## C (Fd-3m), As on C's site next to N on C's site, charge 0, Cs symmetry, local vibrational mode: the only one found about its light atoms
r²SCAN results
remark: further local modes may be missing
mode kinetic energy fraction on the defect N: 0.50
fraction of the mode's kinetic energy on a C atom 1.37 Å from the defect's N atom: 0.24
fraction of the mode's kinetic energy on a C atom 1.38 Å from the defect's N atom: 0.21
angular deviation from ⟨110⟩ of the motion of the nitrogen atom in the defect: 2 deg

## interstitial N2 in amorphous Ga-Zn-O (Ga:Zn = 5:1), EF = E_CBM, with respect to N2(g), site bordering a void, geometry at charge 0: N2 molecule, both N atoms without metal bonds
HISS results
remark: a learned potential made the glass; not checked against measurements; without dispersion; one site in one model
energy of formation for charge state 0: 1.08 eV

## Si–O bond scission by OH⁻(aq) in the As-doped oxide cluster model Si(OH)3-OAs(OH)2, explicit solvation by 3 further H2O, 1 mol dm⁻³ etchant, by an associative mechanism
ωB97M-V/C-PCM//B3LYP-D4 results
remark: this method missed its lab check
activation free energy at 25 °C (largest rise from the reactants or any earlier minimum): 42.4 kJ mol⁻¹
common logarithm of the transition-state theory (TST) rate per bond per second in 1 molar etchant at 25 °C: 5.4

## gaseous ClO2, name: chlorine dioxide
B2GP-PLYP-D3(BJ)//ωB97X-D3(BJ) results
remark: not checked against measurements
IP_vert: 10.47 eV
IE_ad: 10.43 eV
vertical electron affinity EA_v: 1.57 eV
anion vertical electron detachment energy (VEDE): 2.24 eV

## WS2 (monolayer), recoil ejection of S from the surface, kick 25° from the outward normal at a random open azimuth to the S atom, which has 3 S-W bonds to the surface and is outermost, 1.39 nm² cell at 0 K, one trajectory after a recoil of 6.614 eV
r2SCAN molecular dynamics results
m(S) within the atomic spheres at t = 234.42 fs: 1.12 μ_B

## reaction Mo(C6H6)* + O* → Mo(cyclo[CCHCHCHCHCH])* + OH* on Mo(111)
rev-vdW-DF2 results
remark: this method missed its lab check
reaction barrier referenced to the separately adsorbed reactants: 1.30 eV

## amorphous WO3 surface bearing 4.1 OH groups per square nanometer, a model of the native oxide on W metal, reaction Mo(NtBu)2(NMe2)2 → Mo(NtBu)2(NMe2)* + NMe2* (Mo(NtBu)2(NMe2)2 = bis(tert-butylimido)bis(dimethylamido)molybdenum), cell footprint 1.46 nm²
optB88-vdW//r2SCAN+rVV10 results
remark: r2SCAN+rVV10 missed its lab check on barriers; a lower path may exist; one patch of a glass that a learned potential made
surface reaction barrier starting from the adsorbed state: 0.42 eV
transition-state energy relative to the separated reactants: -1.27 eV

## monoclinic InGaZnO4 (No. 10), F_O-F_i complex, Ga/Zn row ordering, q = 0, O site with 2 Ga neighbors at 1.89–1.90 Å and 2 Zn neighbors at 1.99–2.34 Å
r²SCAN results
remark: such values missed their lab check, which had only other elements
initial-state Ga 2p core-level binding energy shift relative to the pristine crystal for an atom 1.6 Å from the defect center: -0.17 eV
initial-state Zn 2p core-level binding energy shift relative to the pristine crystal for an atom 2.3 Å from the defect center: 0.15 eV
initial-state Zn 2p core-level binding energy shift relative to the pristine crystal for an atom 2.5 Å from the defect center: 0.32 eV
initial-state Ga 2p core-level binding energy shift relative to the pristine crystal for an atom 2.8 Å from the defect center: 0.23 eV
initial-state Zn 2p core-level binding energy shift relative to the pristine crystal for an atom 3.2 Å from the defect center: -0.35 eV
initial-state Ga 2p core-level binding energy shift relative to the pristine crystal for an atom 4.6 Å from the defect center: -0.23 eV